We ran r²SCAN on monoclinic MnCoPb2Cs4F12 (C2, monoclinic) and found that its volume is 18.9 Å3/atom. We ran r²SCAN on orthorhombic CoSc3C4 (Immm, orthorhombic) and found that its calculated band gap Eg is 0.00 eV. When it is measured, the band gap is 0 eV (a metal, no gap). We ran r²SCAN on monoclinic Ta5ZrC2 (C2/m, monoclinic) and found that its E_form is -0.48 eV/atom. When triclinic Ta2AgYTe6 (P-1, triclinic) is calculated with r2SCAN+rVV10, the ρ_calc is 7.88 g/cc, the energy relative to the most stable decomposition products is 62 meV per atom, the E_coh is 4.55 eV/atom and the electronic density of states at the Fermi level N(EF) is 0.31 per eV per atom. When tetragonal AlInMn2Ti4 (P-4m2, tetragonal) is calculated with r²SCAN, the magnetic moment is 0.00 μB/atom. We ran r2SCAN+U on monoclinic Mo2Si2O7 (C2/m, monoclinic) and found that its volume is 11.8 Å3/atom. We ran r²SCAN on monoclinic Pd3TiSi3 (P21/m, monoclinic) (no spin) and found that its ρ_calc is 7.19 g/cc, its E_coh is 5.02 eV/atom and its electronic density of states at the Fermi level N(EF) is 0.359 per eV per atom. We ran r2SCAN+rVV10 on the (100) monoclinic Fe7Ge surface (C2/m, monoclinic) and found that its WF is 4.05 eV.